DFT results

V3Ni2 in I4/mmm, No. 139, (001)-oriented surface, thickness t = 9.5 Å / MACE-MPA-0 (machine-learned potential) / surface energy: 2.96 J/m²
Cs3Bi2Cl9 in P321, No. 150, (10-11)-oriented surface, thickness t = 10.8 Å / N12-SX (remark: doubtful: it includes the strain energy of another functional's geometry) / surface energy: 0.09 J/m²